Calculated properties

We ran vdW-DF on the (10-11) surface plane of Ir₂PdSn₄ intermetallic (R-3m, rhombohedral) (slab thickness = 10.8 Å) and found that its WF is 4.19 eV.
We ran DFT (r2SCAN) on the (100) surface plane of CaAuCuGe₂ (calcium gold copper germanide) (I-4m2, tetragonal) (slab thickness = 8.5 Å) and found that its WF is 4.17 eV.